Relaxed structures from a DFT study of an O vacancy near the interface of Al2O3 on As-terminated In0.5Ga0.5As(001)

They can include metastable forms and reference structures, such as a clean host or a free molecule. Learned potentials proposed many of the starting structures, and made any amorphous part.

A reaction's end (Al58As56Ga24H6In24O80, charge +2), relaxed in r2SCAN:
248
Lattice="11.849 0 0 0 11.7451 0 -0.5169 -0.4714 31.2563" pbc="T T T"
As 0.882 0.692 0.204
As 4.14 4.711 0.242
As 8.112 7.754 0.248
As 7.981 2.067 0.259
As 10.64 4.819 0.427
H 5.254 5.725 0.451
As 0.664 6.49 0.562
As 3.436 9.309 0.625
As 9.603 9.7 0.645
In 11.795 2.724 1.56
In 5.764 8.72 1.561
Ga 2.618 11.433 1.585
In 5.713 2.907 1.694
Ga 8.525 -0.004 1.76
Ga 2.621 5.698 1.941
Ga 8.985 5.925 1.858
In 11.67 8.603 1.917
As 4.082 1.271 2.992
As 10.084 1.369 3.121
As 7.376 4.395 3.105
As 4.18 7.182 3.198
As 7.247 10.155 3.205
As 1.409 4.078 3.299
As 1.387 10.12 3.31
As 10.11 7.262 3.518
Ga 8.681 2.815 4.569
In 5.637 11.646 4.623
Ga 2.842 2.689 4.667
In 5.709 5.693 4.686
Ga 2.795 8.627 4.677
In 11.579 11.598 4.673
In 11.706 5.616 4.76
Ga 8.635 8.727 4.767
As 1.419 1.265 6.124
As 7.308 1.341 6.06
As 4.162 4.175 6.149
As 1.438 7.162 6.15
As 4.11 10.142 6.137
As 10.012 4.208 6.15
As 7.28 7.195 6.158
As 10.027 10.154 6.195
Ga 8.652 -0.11 7.571
In 5.76 2.75 7.627
In 11.668 2.751 7.567
Ga 2.786 5.678 7.565
Ga 8.668 5.723 7.592
In 11.654 8.629 7.598
In 5.701 8.678 7.604
Ga 2.747 11.566 7.624
As 10.051 1.304 9.031
As 1.402 4.245 9.03
As 4.126 7.15 9.03
As 7.307 10.157 9.045
As 4.134 1.294 9.09
As 7.329 4.255 9.091
As 10.032 7.179 9.077
As 1.392 10.094 9.094
Ga 2.767 2.806 10.494
Ga 8.726 2.771 10.49
In 5.699 5.72 10.529
In 11.625 5.665 10.503
Ga 2.773 8.585 10.495
Ga 8.652 8.684 10.502
In 11.62 11.582 10.516
In 5.739 11.581 10.56
As 1.369 1.367 11.931
As 7.374 1.339 11.989
As 4.121 4.25 12.03
As 10.072 4.174 12.013
As 1.391 7.116 11.957
As 7.283 7.208 11.984
As 4.162 10.029 11.959
As 10 10.148 11.998
Ga 2.766 -0.161 13.231
Ga 8.646 5.677 13.338
In 11.612 8.599 13.331
In 5.807 2.82 13.444
Ga 8.697 -0.091 13.503
In -0.166 2.756 13.546
Ga 2.712 5.684 13.482
In 5.745 8.648 13.555
As 1.298 10.235 14.642
As 4.221 1.171 14.689
As 10.035 7.076 14.762
As 7.312 4.362 14.971
As 3.971 7.234 14.972
As 7.393 10.175 14.993
As 10.105 1.324 15.113
As 1.446 4.169 15.089
Ga 2.658 8.974 16.195
Ga 2.925 2.47 16.263
Ga 8.912 8.661 16.256
Ga 8.679 2.895 16.427
In 5.489 5.683 16.398
In 11.577 5.715 16.363
In 5.586 11.486 16.412
In -0.177 11.396 16.474
As 0.705 7.924 17.449
As 7.085 7.497 17.547
As 2.04 0.544 17.742
As 4.569 3.571 17.712
H 8.416 0.329 17.821
As 7.291 1.355 17.794
As 10.627 9.411 17.921
As 3.683 10.409 17.923
As 10.033 4.506 18.119
H 1.118 7.673 18.886
H 6.507 4.627 19.035
Al 8.43 6.119 19
Al 3.006 4.047 19.389
O 1.429 4.806 19.732
O 6.858 5.258 19.701
O 0.032 2.166 19.799
Al 6.91 8.157 19.85
O 9.756 -0.149 19.915
Al -0.174 3.952 19.862
Al 1.538 1.175 20.037
O 6.936 9.873 20.056
Al 7.462 1.863 20.204
O 4.523 0.428 20.445
O 2.755 2.534 20.411
O 9.085 2.535 20.435
O 8.582 7.406 20.376
Al 10.447 1.305 20.454
O 3.844 5.227 20.537
Al 8.406 10.811 20.569
Al 4.426 2.052 20.839
O 6.055 2.816 20.774
Al 5.512 5.714 20.836
Al 5.715 11.018 20.772
O 5.581 7.506 20.948
Al 2.16 5.942 21.029
O 7.218 0.299 21.063
O 0.963 0.041 21.222
O 2.704 7.623 21.378
O 11.109 4.094 21.57
O 0.425 6.527 21.563
Al 9.807 8.155 21.574
O 11.464 8.953 21.839
H 8.756 4.816 21.894
O 9.019 9.76 21.881
Al 4.251 8.34 21.969
O 4.856 10.052 22.043
Al 9.466 3.178 22.133
O 10.497 1.481 22.21
O 6.305 5.153 22.343
Al 1.111 7.993 22.337
Al 0.559 10.517 22.293
O 4.324 2.79 22.515
Al 6.2 3.335 22.513
O 1.996 4.908 22.517
Al 0.172 5.161 22.646
O 7.84 2.558 22.711
Al 7.922 5.851 22.918
O 9.307 7.091 22.948
Al 2.747 3.438 23.022
O 1.872 9.558 22.976
Al 9.617 10.45 23.385
Al 11.44 2.128 23.497
O 1.288 2.591 23.452
Al 4.809 11.026 23.62
O 5.908 0.807 23.703
O 4.15 7.776 23.667
O 11.279 10.91 23.696
O 10.154 3.288 23.854
O 8.48 -0.12 24.008
Al 7.547 1.388 23.996
O 1.285 7.431 24.034
O 3.567 0.572 24.157
O 7.077 7.141 24.16
O 6.065 3.226 24.317
O -0.34 5.351 24.346
O 6.13 10.071 24.442
Al 4.669 1.981 24.503
O 8.255 4.97 24.477
Al 2.573 8.679 24.527
Al 8.795 7.555 24.637
O 9.029 9.296 24.642
O 3.283 3.379 24.756
Al 5.402 7.226 24.781
O 3.765 10.015 24.834
O -0.033 1.475 25.09
Al 9.965 4.602 25.082
Al 7.705 10.397 25.078
Al 6.663 4.625 25.189
Al -0.169 -0.228 25.345
Al 1.537 2.432 25.343
O 5.141 5.539 25.319
Al 0.866 6.265 25.305
Al 3.012 -0.265 25.689
O 7.939 1.664 25.773
O 1.319 10.756 25.83
Al 3.642 4.695 25.934
O 2.483 5.949 25.948
O 9.654 6.755 25.919
Al 5.292 9.856 26.046
O 2.482 1.313 26.344
O 4.986 1.951 26.3
O 5.312 8.101 26.319
O 2.249 8.477 26.291
O 10.288 0.047 26.443
O 0.98 3.696 26.354
O 9.844 3.561 26.533
Al 9.577 1.744 26.594
O 7.097 10.203 26.679
Al 6.606 2.294 26.795
O 6.814 4.063 26.813
O 0.314 6.793 26.894
O 4.393 11.114 26.908
O 11.125 9.253 27.214
Al 10.56 7.54 27.277
Al 1.125 9.566 27.296
O 3.556 3.869 27.522
Al 2.139 7.011 27.503
Al 3.533 2.042 27.606
Al 10.641 10.836 27.955
Al 1.109 3.657 28.076
Al 5.205 7.613 28.059
O 3.836 6.521 28.256
O 8.527 8.393 28.268
Al 7.737 9.95 28.32
O 0.495 11.138 28.306
O 9.424 1.915 28.375
O 6.943 1.965 28.448
Al 9.71 3.705 28.39
Al 6.765 4.85 28.398
O 6.6 6.591 28.422
O 1.77 8.476 28.635
O 1.894 2.133 28.678
O 1.681 5.319 28.742
O 9.082 11.075 28.729
Al 4.775 11.203 28.686
O -0.477 4.079 28.791
O 8.469 4.916 28.813
O 4.701 9.155 28.779
O 4.503 1.322 28.937
O 10.382 6.72 28.859
Al 3.627 4.905 29.048
Al 8.481 6.834 29.136
O 6.579 11.108 29.063
Al 8.043 0.765 29.238
O 2.991 11.045 29.214
O 5.463 4.081 29.278
Al 1.557 0.446 29.364
Al -0.068 5.713 29.442
Al 3.051 9.281 29.588
Al 5.726 2.336 29.737
H 9.549 9.428 30.482

A reaction's end (Al58As56Ga24H6In24O80, charge +2), relaxed in r2SCAN:
248
Lattice="11.849 0 0 0 11.7451 0 -0.5169 -0.4714 31.2563" pbc="T T T"
As 7.965 2.152 0.158
As 4.133 4.733 0.185
As 0.582 6.534 0.241
As 8.271 7.823 0.204
As 0.879 0.701 0.28
As 10.604 4.828 0.295
H 5.213 5.781 0.401
As 9.709 9.817 0.595
As 3.712 9.528 0.951
In 6.179 8.907 1.419
In 11.801 2.826 1.534
In 5.7 2.964 1.565
Ga 8.574 0.122 1.689
Ga 2.45 5.774 1.666
Ga 9.063 5.945 1.826
In 11.726 8.58 1.795
Ga 2.526 11.632 1.851
As 3.851 7.621 2.651
As 4.128 1.403 3.024
As 7.359 4.473 2.981
As 10.056 1.526 3.076
As 1.412 4.227 3.226
As 7.362 10.317 3.23
As 1.23 10.199 3.332
As 10.15 7.336 3.46
In 5.645 -0.024 4.636
Ga 2.838 2.844 4.618
Ga 8.646 2.924 4.565
In 5.868 5.8 4.648
Ga 2.698 8.765 4.636
In 11.497 0.036 4.686
Ga 8.727 8.838 4.742
In 11.704 5.695 4.752
As 7.301 1.437 6.041
As 4.156 4.385 6.032
As 1.429 1.395 6.066
As 10.001 4.29 6.122
As 1.44 7.247 6.115
As 7.304 7.365 6.122
As 4.092 10.203 6.081
As 10.046 10.262 6.207
Ga 2.741 -0.086 7.581
Ga 8.633 -0.029 7.59
In 11.656 2.829 7.574
In 5.743 2.89 7.572
Ga 2.781 5.798 7.574
Ga 8.663 5.798 7.58
In 11.671 8.718 7.606
In 5.667 8.774 7.622
As 4.132 1.393 9.014
As 10.046 1.37 9.022
As 1.403 4.331 8.999
As 4.125 7.224 9.04
As 10.027 7.253 9.036
As 7.292 10.232 9.041
As 7.314 4.345 9.056
As 1.411 10.186 9.062
In 11.618 -0.113 10.519
Ga 8.703 2.839 10.482
Ga 2.764 2.868 10.478
In 11.607 5.733 10.506
Ga 2.753 8.659 10.516
Ga 8.636 8.725 10.511
In 5.719 -0.07 10.558
In 5.687 5.772 10.56
As 1.371 1.423 11.898
As 4.169 10.084 11.938
As 7.348 1.429 11.976
As 10.061 4.22 11.99
As 4.11 4.279 12.021
As 1.358 7.183 11.955
As 7.289 7.234 11.99
As 10.007 10.176 11.965
Ga 2.76 -0.115 13.219
Ga 8.634 5.679 13.385
In 11.554 8.616 13.397
Ga 8.683 -0.058 13.454
In -0.171 2.795 13.537
In 5.782 2.869 13.516
Ga 2.688 5.716 13.48
In 5.717 8.653 13.576
As 1.319 10.247 14.611
As 4.187 1.194 14.701
As 9.972 7.084 14.827
As 7.424 10.182 14.901
As 7.324 4.366 15.048
As 4.002 7.157 14.965
As 10.136 1.301 15.055
As 1.42 4.191 15.083
Ga 2.699 8.935 16.126
Ga 2.884 2.467 16.308
In 5.595 11.408 16.337
Ga 8.716 2.815 16.425
In 11.558 5.724 16.406
Ga 8.74 8.582 16.382
In -0.169 11.361 16.465
In 5.615 5.782 16.602
As 0.723 7.937 17.395
As 6.581 8.038 17.479
H 8.423 0.126 17.697
As 7.344 1.192 17.72
As 4.52 3.559 17.716
As 2.053 0.49 17.758
As 10.627 9.396 17.883
As 3.734 10.348 17.859
As 10.067 4.463 18.178
H 6.822 3.885 18.614
H 7.57 3.851 18.57
H 1.162 7.689 18.825
Al 3.059 3.996 19.474
O 0.06 2.018 19.803
O 1.461 4.719 19.814
Al 8.66 5.679 19.841
Al -0.12 3.813 19.872
O 6.896 5.929 19.887
Al 6.924 7.844 19.86
O 9.71 11.422 19.857
Al 1.588 1.07 20.086
Al 7.47 1.7 20.13
O 6.932 9.622 20.211
O 8.851 7.45 20.274
O 4.572 0.327 20.411
Al 10.454 1.113 20.37
O 9.106 2.354 20.382
O 2.79 2.469 20.55
O 3.877 5.167 20.636
Al 8.382 10.629 20.576
Al 4.508 1.951 20.817
O 6.132 2.715 20.772
Al 5.706 10.843 20.775
O 7.211 0.156 21.026
Al 5.533 5.754 20.972
Al 2.169 5.877 21.101
O 5.466 7.516 21.169
O 1.01 -0.06 21.289
O 2.629 7.559 21.487
O 11.194 3.889 21.607
Al 9.841 8.104 21.592
O 0.398 6.392 21.691
O -0.359 8.855 21.863
O 9.067 9.692 21.927
O 10.509 1.271 22.139
Al 9.526 2.957 22.064
Al 4.162 8.311 22.088
O 4.75 10.034 22.102
Al 0.547 10.404 22.327
O 6.422 5.041 22.406
O 4.421 2.663 22.542
Al 6.272 3.233 22.525
Al 8.296 5.445 22.519
Al 1.059 7.872 22.455
O 2.066 4.85 22.588
O 7.896 2.423 22.721
Al 0.24 4.967 22.706
Al 2.795 3.312 22.892
O 9.166 7.023 22.907
O 1.841 9.47 23.073
O 1.306 2.537 23.332
Al -0.327 1.931 23.368
Al 9.588 10.268 23.472
Al 4.764 10.982 23.648
O 5.93 0.729 23.768
O 10.214 3.039 23.822
O 4.018 7.759 23.809
O 11.25 10.732 23.764
Al 7.598 1.25 23.999
O 8.466 -0.286 24.095
O 3.564 0.537 24.2
O 1.124 7.424 24.209
O 8.424 4.939 24.298
O 6.127 3.235 24.356
O -0.337 5.203 24.398
Al 4.697 1.962 24.47
O 6.031 9.94 24.463
Al 8.672 7.273 24.641
Al 2.485 8.646 24.626
O 8.894 9.074 24.64
O 3.237 3.267 24.701
O 6.925 6.83 24.731
O 0.128 1.299 24.944
O 3.698 9.991 24.924
Al 9.999 4.364 24.976
Al 6.659 4.902 24.971
Al 5.205 7.165 24.963
Al 7.619 10.206 25.064
Al -0.144 -0.333 25.348
Al 1.586 2.345 25.257
O 4.923 5.453 25.294
Al 0.711 6.221 25.451
Al 2.98 -0.298 25.735
O 7.979 1.64 25.737
Al 3.494 4.599 25.875
O 9.715 6.775 25.939
O 1.316 10.675 25.934
O 2.356 5.884 26.03
Al 5.207 9.832 26.086
O 4.99 1.926 26.279
O 0.992 3.56 26.33
O 2.469 1.261 26.381
O 2.193 8.401 26.412
O 10.385 0.084 26.488
O 9.845 3.487 26.506
O 5.138 8.108 26.465
Al 9.559 1.704 26.599
Al 6.621 2.457 26.573
O 6.85 4.227 26.636
O 7.017 10.165 26.685
O 4.306 11.037 27.037
O 0.244 6.691 27.185
Al 10.344 7.66 27.331
O 11.134 9.273 27.286
Al 1.128 9.519 27.409
O 3.526 3.793 27.487
Al 3.579 1.982 27.561
Al 2.186 6.951 27.565
Al 10.688 10.879 27.996
Al 1.128 3.557 28.056
Al 5.181 7.611 28.169
O 8.57 8.4 28.171
O 6.941 2.015 28.26
Al 9.697 3.707 28.349
Al 6.754 4.873 28.262
O 3.846 6.49 28.331
Al 7.747 9.96 28.277
O 9.425 1.908 28.391
O 0.545 11.087 28.436
O 6.61 6.62 28.465
O 1.904 2.068 28.734
O 11.369 4.111 28.673
O 1.747 5.219 28.707
O 9.077 11.094 28.686
O 8.432 4.896 28.763
O 1.8 8.426 28.779
Al 4.77 11.171 28.78
O 4.508 1.29 28.944
O 10.25 6.739 28.865
Al 3.631 4.828 28.989
Al -0.042 5.834 28.977
O 4.707 9.096 29.014
Al 8.02 0.812 29.119
Al 8.43 6.817 29.074
O 6.591 11.105 29.069
O 5.465 4.087 29.171
Al 1.605 0.42 29.459
O 3.041 10.982 29.5
Al 5.771 2.351 29.577
Al 3.057 9.198 29.749
H 9.616 9.521 30.418

A reaction's end (Al58As56Ga24H6In24O80, charge +2), relaxed in r2SCAN:
248
Lattice="11.849 0 0 0 11.7451 0 -0.5169 -0.4714 31.2563" pbc="T T T"
As 0.859 0.684 0.222
As 7.989 2.123 0.186
As 4.158 4.716 0.221
As 8.123 7.796 0.234
As 10.642 4.83 0.405
H 5.264 5.741 0.423
As 0.668 6.5 0.547
As 3.418 9.323 0.645
As 9.627 9.732 0.632
In 11.792 2.737 1.553
In 5.758 8.746 1.562
Ga 2.612 11.45 1.602
Ga 8.54 0.029 1.733
In 5.743 2.9 1.661
Ga 8.993 5.931 1.843
Ga 2.63 5.702 1.923
In 11.686 8.609 1.915
As 4.1 1.278 2.982
As 10.087 1.384 3.118
As 7.385 4.397 3.093
As 4.189 7.181 3.19
As 7.27 10.168 3.188
As 1.421 4.081 3.287
As 1.39 10.123 3.323
As 10.119 7.264 3.506
Ga 8.686 2.819 4.572
In 5.65 11.642 4.616
Ga 2.853 2.688 4.66
In 5.718 5.687 4.68
Ga 2.806 8.62 4.678
In 11.576 11.6 4.675
In 11.717 5.615 4.753
Ga 8.644 8.723 4.763
As 1.435 1.255 6.12
As 7.324 1.33 6.06
As 4.179 4.162 6.148
As 4.131 10.129 6.134
As 10.031 4.2 6.15
As 1.453 7.149 6.15
As 7.296 7.181 6.156
As 10.04 10.141 6.197
In 5.774 2.731 7.631
In 11.685 2.737 7.571
Ga 2.801 5.661 7.568
Ga 8.687 5.707 7.598
In 11.671 8.614 7.603
In 5.717 8.659 7.609
Ga 2.764 11.548 7.624
Ga 8.667 11.618 7.576
As 10.075 1.278 9.036
As 1.425 4.222 9.035
As 4.146 7.125 9.037
As 7.333 10.129 9.049
As 4.158 1.263 9.096
As 7.352 4.227 9.095
As 10.058 7.155 9.085
As 1.417 10.068 9.101
Ga 8.75 2.739 10.501
Ga 2.792 2.776 10.498
In 11.653 5.64 10.516
In 5.718 5.686 10.536
Ga 2.795 8.553 10.514
Ga 8.674 8.654 10.513
In 11.642 11.552 10.525
In 5.763 11.543 10.57
As 1.404 1.331 11.936
As 7.398 1.299 12.001
As 10.104 4.139 12.022
As 4.147 4.209 12.043
As 1.427 7.071 11.985
As 7.31 7.165 11.991
As 4.203 9.98 11.976
As 10.029 10.11 12.01
Ga 2.811 -0.196 13.232
Ga 8.672 5.634 13.349
In -0.215 8.552 13.35
Ga 8.719 -0.138 13.517
In 5.83 2.776 13.461
Ga 2.755 5.636 13.52
In -0.123 2.725 13.552
In 5.762 8.567 13.585
As 1.37 10.171 14.626
As 4.247 1.134 14.717
As 10.05 7.027 14.781
As 7.342 4.31 14.988
As 4.041 7.122 15.045
As 7.417 10.105 15
As 10.143 1.291 15.102
As 1.488 4.11 15.13
Ga 2.711 8.898 16.195
Ga 2.954 2.395 16.33
Ga 8.915 8.595 16.293
Ga 8.719 2.855 16.43
In -0.251 5.662 16.377
In -0.14 11.335 16.412
In 5.601 11.4 16.409
In 5.58 5.576 16.528
As 0.738 7.883 17.424
As 7.059 7.454 17.646
As 2.06 0.454 17.749
H 8.481 0.24 17.787
As 7.351 1.259 17.757
As 4.628 3.433 17.817
As 10.686 9.398 17.878
As 3.713 10.335 17.936
As 10.027 4.491 18.154
H 1.147 7.644 18.865
Al 8.582 6.25 19.075
Al 3.038 4.055 19.399
O 1.46 4.809 19.716
O 0.051 2.114 19.76
Al -0.124 3.905 19.809
O 9.788 -0.281 19.944
Al 1.566 1.149 20.019
Al 6.971 8.015 20.018
Al 7.515 1.766 20.134
O 8.955 7.721 20.138
O 6.945 9.775 20.174
O 4.638 0.454 20.345
O 2.755 2.518 20.407
Al 10.551 1.143 20.466
O 9.137 2.368 20.473
O 3.885 5.272 20.517
O 7.284 5.99 20.451
Al 8.423 10.722 20.624
Al 4.506 2.096 20.668
O 6.208 2.772 20.831
Al 5.74 10.99 20.792
Al 5.524 5.823 20.94
Al 2.174 5.962 21.012
O 7.272 0.258 21.112
O 5.479 7.605 21.096
O 0.871 0.038 21.192
O 2.666 7.648 21.385
O 11.205 4.032 21.53
Al 9.868 8.194 21.55
H 8.88 4.529 21.642
O 0.424 6.515 21.58
O 11.484 8.957 21.859
Al 4.161 8.425 22.029
O 9.04 9.74 21.97
Al 9.654 3.08 22.053
O 4.782 10.137 22.074
O 10.559 1.417 22.23
Al 7.977 5.638 22.332
Al 1.109 7.995 22.34
Al 0.533 10.52 22.308
O 4.324 2.773 22.42
O 6.218 5.069 22.436
O 2.043 4.905 22.491
Al 6.084 3.273 22.553
Al 0.227 5.116 22.629
O 9.057 7.038 22.769
O 7.947 2.612 22.96
Al 2.762 3.402 22.952
O 1.883 9.597 22.96
O 1.306 2.575 23.402
Al -0.357 2.095 23.509
Al 9.618 10.298 23.503
H 8.135 3.372 23.617
Al 4.765 11.065 23.645
O 5.906 0.847 23.703
O 4.045 7.84 23.723
O 10.239 3.292 23.813
O 11.26 10.841 23.755
O 8.468 -0.281 24.132
Al 7.56 1.21 24.081
O 8.283 4.894 24.15
O 1.219 7.514 24.052
O 3.573 0.623 24.202
O 6.021 3.305 24.343
O -0.324 5.375 24.298
O 6.063 10.06 24.453
Al 4.664 2.031 24.569
O 6.888 6.88 24.625
Al 8.629 7.278 24.558
Al 2.504 8.748 24.559
O 8.935 9.052 24.629
O 3.243 3.351 24.72
Al 5.165 7.211 24.922
O 3.715 10.068 24.867
Al 9.964 4.666 25.04
Al 6.597 4.942 24.984
O 0.034 1.444 25.074
Al 7.651 10.175 25.098
Al 1.571 2.427 25.319
O 4.905 5.515 25.309
Al 0.794 6.345 25.304
Al -0.168 -0.236 25.373
Al 2.997 -0.229 25.733
O 7.937 1.705 25.756
O 9.622 6.565 25.829
Al 3.482 4.669 25.932
O 1.321 10.766 25.853
O 2.376 5.971 25.977
Al 5.221 9.875 26.075
O 4.977 2.042 26.339
O 0.99 3.685 26.326
O 2.195 8.487 26.314
O 10.285 0.095 26.438
O 2.481 1.336 26.382
O 5.117 8.147 26.4
O 9.82 3.582 26.479
Al 9.563 1.776 26.587
O 6.848 4.285 26.638
Al 6.612 2.515 26.682
O 7.035 10.095 26.694
O 0.216 6.85 26.884
O 4.382 11.164 26.935
O 11.074 9.285 27.166
Al 10.436 7.563 27.256
Al 1.077 9.569 27.309
O 3.449 3.885 27.546
Al 2.068 7.019 27.535
Al 3.516 2.064 27.65
Al 10.614 10.861 27.942
Al 1.104 3.68 28.055
Al 5.132 7.672 28.13
O 8.61 8.384 28.175
O 6.94 2.085 28.337
Al 9.68 3.748 28.346
Al 6.742 4.963 28.274
O 3.784 6.562 28.3
Al 7.741 9.938 28.312
O 0.46 11.146 28.314
O 9.41 1.949 28.356
O 6.574 6.698 28.433
O 1.859 2.149 28.701
O 11.347 4.093 28.748
O 1.625 5.372 28.721
O 1.726 8.509 28.66
O 9.051 11.099 28.691
Al 4.76 11.244 28.713
O 8.431 4.96 28.763
O 10.353 6.725 28.853
O 4.668 9.222 28.851
O 4.511 1.365 28.966
Al 3.621 4.935 29.047
O 6.583 11.151 29.015
Al 7.994 0.816 29.149
Al 8.479 6.856 29.144
O 5.453 4.161 29.163
O 2.961 11.098 29.229
Al 1.513 0.47 29.377
Al -0.106 5.722 29.427
Al 2.997 9.335 29.615
Al 5.755 2.428 29.662
H 9.587 9.45 30.469

A reaction's end (Al58As56Ga24H6In24O80, charge +2), relaxed in r2SCAN:
248
Lattice="11.849 0 0 0 11.7451 0 -0.5169 -0.4714 31.2563" pbc="T T T"
As 0.879 0.701 0.207
As 4.128 4.694 0.219
As 7.966 2.074 0.271
As 8.107 7.753 0.25
As 10.643 4.819 0.4
H 5.243 5.709 0.42
As 0.668 6.491 0.535
As 3.437 9.323 0.64
As 9.602 9.7 0.641
In 11.789 2.732 1.558
In 5.767 8.721 1.563
Ga 2.615 11.445 1.592
In 5.709 2.908 1.707
Ga 8.526 -0.005 1.765
Ga 8.989 5.923 1.843
Ga 2.62 5.694 1.927
In 11.675 8.601 1.906
As 4.08 1.272 2.996
As 10.085 1.372 3.117
As 7.381 4.401 3.099
As 4.182 7.176 3.186
As 7.25 10.155 3.205
As 1.409 4.082 3.292
As 1.384 10.121 3.306
As 10.117 7.257 3.504
Ga 8.684 2.818 4.567
In 5.642 11.646 4.625
Ga 2.842 2.694 4.667
In 5.715 5.697 4.684
Ga 2.8 8.626 4.668
In 11.582 11.602 4.672
In 11.712 5.62 4.759
Ga 8.644 8.725 4.759
As 1.424 1.267 6.12
As 7.315 1.342 6.055
As 4.169 4.176 6.143
As 10.019 4.209 6.144
As 1.447 7.163 6.143
As 4.116 10.138 6.129
As 7.289 7.198 6.151
As 10.034 10.152 6.189
Ga 8.66 -0.111 7.565
In 5.767 2.749 7.624
In 11.675 2.754 7.566
Ga 2.794 5.68 7.562
Ga 8.678 5.726 7.587
In 11.664 8.63 7.595
In 5.711 8.679 7.602
Ga 2.757 11.565 7.618
As 10.061 1.302 9.023
As 1.412 4.247 9.024
As 4.138 7.149 9.025
As 7.321 10.155 9.04
As 4.146 1.288 9.085
As 7.337 4.259 9.078
As 10.047 7.177 9.072
As 1.406 10.091 9.087
Ga 2.78 2.805 10.486
Ga 8.737 2.778 10.475
In 5.708 5.716 10.527
In 11.642 5.669 10.507
Ga 2.789 8.584 10.496
Ga 8.666 8.682 10.499
In 11.634 11.58 10.506
In 5.752 11.575 10.56
As 1.386 1.362 11.917
As 7.38 1.354 11.969
As 4.129 4.246 12.026
As 10.084 4.171 12.003
As 1.418 7.112 11.96
As 7.295 7.204 11.974
As 4.184 10.018 11.961
As 10.021 10.145 11.988
Ga 2.789 -0.159 13.22
Ga 8.656 5.673 13.33
In -0.213 8.598 13.327
In 5.81 2.816 13.444
Ga 8.713 -0.073 13.468
In -0.143 2.757 13.53
Ga 2.738 5.682 13.5
In 5.752 8.616 13.566
As 1.351 10.216 14.632
As 4.217 1.18 14.697
As 10.055 7.067 14.744
As 7.416 10.187 14.933
As 7.318 4.354 14.964
As 4.028 7.17 15.018
As 10.135 1.318 15.085
As 1.459 4.155 15.093
Ga 8.93 8.679 16.205
Ga 2.701 8.933 16.187
Ga 2.929 2.462 16.3
Ga 8.7 2.892 16.386
In -0.27 5.695 16.358
In -0.147 11.378 16.434
In 5.592 11.45 16.368
In 5.59 5.664 16.518
As 0.731 7.906 17.416
As 7.079 7.631 17.492
H 8.422 0.298 17.743
As 7.306 1.331 17.709
As 2.057 0.517 17.759
As 4.542 3.524 17.798
As 10.666 9.409 17.869
As 3.718 10.385 17.921
As 9.98 4.514 18.104
Al 8.429 6.242 18.93
H 1.135 7.662 18.859
Al 2.943 4.051 19.415
O 9.699 -0.266 19.845
O 0.017 2.12 19.801
Al -0.255 3.906 19.839
O 1.349 4.779 19.767
O 6.928 5.892 19.889
Al 6.863 7.963 19.918
Al 1.556 1.152 20.056
Al 7.451 1.801 20.096
O 6.864 9.732 20.129
O 8.762 7.568 20.266
O 4.522 0.458 20.397
Al 10.466 1.149 20.366
O 9.102 2.396 20.417
O 2.709 2.55 20.51
Al 8.332 10.715 20.524
O 3.788 5.238 20.556
Al 4.47 2.107 20.7
O 6.13 2.845 20.719
Al 5.645 10.961 20.72
Al 5.471 5.772 20.82
O 7.172 0.25 20.966
Al 2.092 5.929 21.05
O 5.443 7.553 21.079
O 0.949 0.002 21.221
H 8.338 4.981 21.269
O 2.605 7.606 21.425
O 10.964 4.051 21.568
H 9.022 5.093 21.586
O 0.339 6.489 21.612
Al 9.803 8.21 21.558
O 11.452 8.951 21.874
O 9.016 9.804 21.903
Al 4.136 8.369 22.019
O 4.745 10.086 22.046
Al 9.532 2.864 22.115
O 10.536 1.315 22.16
Al 0.559 10.49 22.316
O 4.375 2.797 22.444
O 6.298 5.146 22.353
Al 1.045 7.949 22.396
Al 6.198 3.321 22.465
O 1.927 4.845 22.508
Al 0.116 5.082 22.635
O 7.863 2.581 22.697
Al 2.736 3.351 22.879
O 9.171 7.12 22.919
Al 7.714 6.038 23.017
O 1.845 9.522 23.024
O 1.289 2.503 23.381
Al 9.597 10.536 23.376
Al -0.361 1.943 23.481
Al 4.773 11.029 23.61
O 5.883 0.803 23.692
O 4.069 7.77 23.72
O 11.279 10.931 23.72
O 10.165 3.096 23.827
O 8.457 -0.044 24.009
Al 7.486 1.45 24.024
O 1.208 7.403 24.092
O 3.539 0.572 24.152
O 6.1 3.178 24.291
O 11.429 5.282 24.329
O 7.017 7.179 24.253
O 8.246 4.94 24.366
O 6.106 10.083 24.431
Al 4.651 1.973 24.483
Al 2.528 8.662 24.572
O 9.005 9.37 24.623
O 3.264 3.353 24.673
Al 8.78 7.642 24.658
Al 5.312 7.218 24.834
O 3.74 10.014 24.851
Al 9.934 4.445 24.986
O 0.03 1.429 25.105
Al 7.672 10.459 25.066
Al 6.653 4.595 25.165
Al 1.567 2.425 25.292
O 5.12 5.5 25.288
Al 0.819 6.174 25.321
Al -0.168 -0.258 25.393
Al 3.001 -0.266 25.698
O 7.889 1.653 25.807
Al 3.598 4.662 25.883
O 2.474 5.949 25.932
O 9.602 6.859 25.935
O 1.323 10.736 25.862
Al 5.274 9.866 26.041
O 2.478 1.319 26.336
O 4.962 1.98 26.285
O 0.996 3.723 26.278
O 5.274 8.113 26.347
O 2.236 8.471 26.332
O 10.268 0.05 26.453
O 9.808 3.522 26.494
Al 9.522 1.715 26.621
O 7.076 10.226 26.669
Al 6.569 2.303 26.825
O 6.822 4.071 26.794
O 0.288 6.761 26.899
O 4.387 11.131 26.91
O 11.116 9.262 27.226
Al 10.554 7.551 27.274
Al 1.116 9.568 27.332
O 3.522 3.871 27.491
Al 2.121 7.003 27.508
Al 3.509 2.048 27.604
Al 1.099 3.675 28.019
Al 10.613 10.836 27.977
Al 5.181 7.629 28.088
O 3.817 6.531 28.263
O 8.478 8.427 28.302
Al 7.702 9.978 28.32
O 0.465 11.151 28.314
O 9.392 1.93 28.388
Al 9.686 3.715 28.376
Al 6.748 4.865 28.383
O 6.579 6.602 28.422
O 6.912 1.99 28.474
O 1.859 2.149 28.649
O 11.354 4.101 28.717
O 1.669 5.321 28.713
O 1.741 8.468 28.664
O 9.049 11.099 28.73
Al 4.746 11.212 28.691
O 8.452 4.929 28.792
O 4.677 9.173 28.799
O 4.473 1.337 28.939
O 10.355 6.742 28.856
Al 3.61 4.906 29.028
Al 8.458 6.856 29.136
O 6.548 11.133 29.063
O 5.433 4.095 29.242
O 2.957 11.052 29.2
Al 8.005 0.778 29.262
Al 1.531 0.465 29.362
Al -0.091 5.722 29.414
Al 3.023 9.289 29.605
Al 5.684 2.358 29.759
H 9.542 9.425 30.476
